{"compound": "wurtzite ZnO with Be on 25% of the cation sites", "system": "(0001) film at +2% biaxial strain, one quasi-random Zn36Be12O48 cell", "method": "r²SCAN+rVV10", "mean Bader charge of Be [e]": 1.76}